Calculated properties

## Ca$_{2}$Mn$_{2}$Rh$_{2}$As$_{3}$P in C2
PET-OMat-S (machine-learned potential) results
E$_{form}$: -0.72 eV per atom

## Cs$_{2}$TiF$_{6}$ in Fm-3m
DFT-HSE06 results
unit-cell parameter a: 9.156 Å
mass per unit volume: 3.701 g/cc
mean nearest-neighbour (NN) spacing: 2.181 Å
experimental value: a = 8.96 Å (cubic, X-ray diffraction); Cs2TiF6 (P-3m1): density 4.1 g/cm³